First-principles data

the gas-phase dissociative electron attachment e⁻ + isoprene → CH3C(CH2)CHCH⁻ + H, parent molecule: 2-methyl-1,3-butadiene by CCSD(T)//ωB97X-D3(BJ) (remark: not checked against measurements) → thermochemical onset at 0 K 3.65 eV
bare Ru(0001), reaction Co(C5H5)(CO)* → Co(C5H5)* + CO* (further dissociation; following CoCp(CO)2 → Co(C5H5)(CO)* + CO*; the grafted Co is bonded to three Ru of the surface), 1.01 nm² cell by r²SCAN+rVV10 (remark: not checked against measurements) → energy of the products relative to the reactants 0.29 eV